DFT results

Task: estimate the DFT (PBE) result for the (101) surface plane of Br2Cs2I4Sn [I4/mmm, #139] (6.8 Å film).
Answer: E_surf 0.04 J/m2

Q: What does r2SCAN+D3(BJ) give for germanium-site gallium (Ga_Ge) (site 2 of 2) in a sheet of AsGeSe (1 in 8)?
A: The IP is 5.89 eV.

Task: estimate the r2SCAN+D3(BJ)-ATM result for Hg4SeTe3 [P-43m, #215].
Answer: largest normal-mode wavenumber at the simulation cell's Brillouin-zone center 149.7 cm-1 and HgTe–HgSe mixing energy (F-43m endmembers as reference) 8.569 meV atom⁻¹

In the lab, CNb (Fm-3m) shows a mean surface energy of 2.35 J/m².
Q: What does RPBE give for the (001) surface plane of rock-salt CNb (17.9 Å film) (remark: doubtful: it includes the strain energy of another functional's geometry)?
A: The E_surf is 1.19 J/m2.